With PET-MAD-S 1.6 (machine-learned potential), we obtain for PbGe6Si (P3m1) a C44 of 27.75 GPa, a νH of 0.264, a speed of sound (longitudinal, polycrystalline) of 4.216 km/s, a vt (polycrystal) of 2.389 km/s and a Debye temperature from elastic constants of 271.4 K. With TM, we obtain for delta-Pd2Al3 (under 3 GPa pressure) a density of states within about 0.2 eV of the Fermi energy of 0.234 states/eV per atom. Calculations on trigonal tantalum niobium titanium carbide TaNbTi2C2 (P3m1, #156) with r2SCAN-L (remark: doubtful: it includes the strain energy of another functional's geometry) yield an enthalpy of formation of -0.65 eV/atom. With HSEsol, we obtain for TaNi2Si2 (I4/mmm) a wavenumber of the lowest-lying optical phonon at the Brillouin zone centre (negative if imaginary) of 141.1 cm^-1. Calculations on SrGe2BrCl5 (Cm) with HSE06 yield an effective mass of electrons of 0.71 m₀. With PBEsol, we obtain for rhombohedral calcium silver aluminum germanide CaAgAl4Ge2 (R-3m, #166) a calculated bandgap of 0.00 eV. With rVV10, we obtain for monoclinic indium selenide InSe (C2/m, #12) (+0.75% biaxial strain parallel to (100)) (remark: doubtful: it relaxed to a cell whose proportions differ from the given one's by over 8%) an average volume per atom of 28.3 Å^3/atom. With r2SCAN, we obtain for Nb9Fe2Ru (C2/m) (-1% biaxial strain in the (001) plane) (remark: without LO-TO splitting) an ω_max(Γ) of 275 cm^-1.